Simulation summary

Sr3Nb2O7 (space group I4/mmm), V substituting for Nb, 1 in 4 by r2SCAN → density of electronic states g(E) within roughly 0.4 eV on either side of the Fermi level 0.197 states/eV per atom, spin polarization P close to the Fermi level 4.42 %, net μ_spin per cell 3.081 μB, maximum atom-resolved spin moment 1.862 μB
Cr3FeMo2 (space group R-3m, no. 166), vanadium on the Mo site, 1 in every 8 substituted by mTASK → density of electronic states g(E) within roughly 0.4 eV on either side of the Fermi level 1.201 states/eV per atom
NiSi8Ti4Zr3 (space group Pm, no. 6), neutral vacancy on the Zr sublattice (V_Zr) (site 2 of 3), periodic cell with 32 atoms by PBEsol → density of electronic states g(E) within roughly 0.4 eV on either side of the Fermi level 0.507 states/eV per atom
CHfN2Nb3 (space group C2, no. 5), vanadium on the Nb site (site 3 of 3), 1 in every 15 substituted by HSE06 → density of electronic states g(E) within roughly 0.4 eV on either side of the Fermi level 0.321 states/eV per atom
TaW3Mo4 (space group Pmmm), neutral W vacancy (site 1 of 2), 32-atom cell by OFR2 → density of electronic states g(E) within roughly 0.4 eV on either side of the Fermi level 0.590 states/eV per atom
PdS8Ti4 (space group C2/m, no. 12), P on the S site (P_S) (site 1 of 3), 1 in every 16 substituted by r2SCAN+SOC → density of electronic states g(E) within roughly 0.4 eV on either side of the Fermi level 0.335 states/eV per atom
Hf4SiN3 (space group P63/mmc), neutral Si interstitial, 48-atom cell by r2SCAN → density of electronic states g(E) within roughly 0.4 eV on either side of the Fermi level 0.350 states/eV per atom
As2PdY2 (space group P6_3mc, no. 186) by r2SCAN → density of electronic states g(E) within roughly 0.4 eV on either side of the Fermi level 0.193 states/eV per atom
AlSc2Y (space group P4/mmm, no. 123) by LDA → density of electronic states g(E) within roughly 0.4 eV on either side of the Fermi level 1.226 states/eV per atom
Cu3GaMg2 (space group P6_3/mmc, no. 194), Li on the Ga site (Li_Ga), 1 in every 6 substituted by HSE06 → density of electronic states g(E) within roughly 0.4 eV on either side of the Fermi level 0.245 states/eV per atom
AgLaPt4 (space group F-43m, no. 216) by BLYP → density of electronic states g(E) within roughly 0.4 eV on either side of the Fermi level 0.631 states/eV per atom
Si3Y (space group I4/mmm, no. 139), Ru on the Y site (Ru_Y) (17-fold site), 1 in every 8 substituted by PBEsol → density of electronic states g(E) within roughly 0.4 eV on either side of the Fermi level 0.377 states/eV per atom
MoReS6Ti, neutral Mo on the S site (Mo_S) (next to 2 Mo and 1 Ti) in a sheet, periodic cell with 27 atoms by HSE06 → density of electronic states g(E) within roughly 0.4 eV on either side of the Fermi level 0.138 states/eV per atom
Ca2GaGe4Pd3 (space group P-4m2, no. 115) by HSE06 → density of electronic states g(E) within roughly 0.4 eV on either side of the Fermi level 0.318 states/eV per atom
Sc4SeTe (space group P2_1/m, no. 11), Mo on the Sc site (Mo_Sc) (11-fold site), 1 in every 16 substituted by PBEsol → density of electronic states g(E) within roughly 0.4 eV on either side of the Fermi level 0.918 states/eV per atom
LaCr6S8 (space group R-3) by r2SCAN → density of electronic states g(E) within roughly 0.4 eV on either side of the Fermi level 0.500 states/eV per atom
Mo3Nb2Ti (space group Cmm2, no. 35), neutral vacancy on the Mo sublattice (V_Mo) (next to 8 Mo), periodic cell with 24 atoms by r2SCAN → density of electronic states g(E) within roughly 0.4 eV on either side of the Fermi level 1.030 states/eV per atom
Pt6PdSn (space group P4/mmm), neutral Sn-on-Pt antisite (next to 4 Pd and 8 Pt), 32-atom cell by HSE06 → density of electronic states g(E) within roughly 0.4 eV on either side of the Fermi level 0.642 states/eV per atom
Ag6CuPd (space group Fmmm, no. 69) by r2SCAN (remark: doubtful) → density of electronic states g(E) within roughly 0.4 eV on either side of the Fermi level 0.307 states/eV per atom
Mo8P5 (space group Pm, no. 6), neutral vacancy on the P sublattice (V_P) (site 3 of 5), periodic cell with 26 atoms by HSE06 → density of electronic states g(E) within roughly 0.4 eV on either side of the Fermi level 0.485 states/eV per atom
S2Ta (space group R-3m, no. 166) by r2SCAN+D3(BJ) → density of electronic states g(E) within roughly 0.4 eV on either side of the Fermi level 0.452 states/eV per atom
GdNi2 (space group Fd-3m), Lu substituting for Gd, 1 in 8 by optB88-vdW+U → density of electronic states g(E) within roughly 0.4 eV on either side of the Fermi level 0.629 states/eV per atom, spin polarization P close to the Fermi level 11.30 %, net μ_spin per cell 49.98 μB, maximum atom-resolved spin moment 6.946 μB
RhIr$_{2}$Te$_{6}$ (space group C2/m), bismuth dopant on an iridium site, substitution level 1/12 by HISS → density of electronic states g(E) within roughly 0.4 eV on either side of the Fermi level 0.232 states/eV per atom
L12 Al3Ti, Bi on the Ti site (Bi_Ti), 1 in every 8 substituted by r2SCAN+SOC → density of electronic states g(E) within roughly 0.4 eV on either side of the Fermi level 0.521 states/eV per atom
In6GaSb7 (space group C2/m), Sn substituting for In (site 1 of 3), 1 in 18 by PBEsol → density of electronic states g(E) within roughly 0.4 eV on either side of the Fermi level 0.575 states/eV per atom
GaSi2Ta5 (space group Fmmm, no. 69), Zn on the Ga site (Zn_Ga), 1 in every 4 substituted by HSE06 → density of electronic states g(E) within roughly 0.4 eV on either side of the Fermi level 0.201 states/eV per atom
AgAl12Cu3 (space group Fmmm, no. 69), Au on the Cu site (Au_Cu) (next to 4 Ag and 8 Al), 1 in every 6 substituted by TM → density of electronic states g(E) within roughly 0.4 eV on either side of the Fermi level 0.296 states/eV per atom
TiNi3 (space group P63/mmc) by r2SCAN → density of electronic states g(E) within roughly 0.4 eV on either side of the Fermi level 0.384 states/eV per atom
Ag3La4Pd (space group P4/mmm, no. 123), Cd on the Pd site (Cd_Pd), 1 in every 4 substituted by r2SCAN → density of electronic states g(E) within roughly 0.4 eV on either side of the Fermi level 0.882 states/eV per atom
VMo3N4 (space group P-6m2), neutral H interstitial, 32-atom cell by PBEsol → density of electronic states g(E) within roughly 0.4 eV on either side of the Fermi level 0.375 states/eV per atom
Hf5N6Ti (space group R32, no. 155), Pb on the Hf site (Pb_Hf) (site 1 of 2), 1 in every 20 substituted by SOGGA11 → density of electronic states g(E) within roughly 0.4 eV on either side of the Fermi level 0.282 states/eV per atom
CGe4 (space group R-3m, no. 166), As on the Ge site (As_Ge) (site 3 of 4), 1 in every 24 substituted by GFN1-xTB (tight binding) → density of electronic states g(E) within roughly 0.4 eV on either side of the Fermi level 0.146 states/eV per atom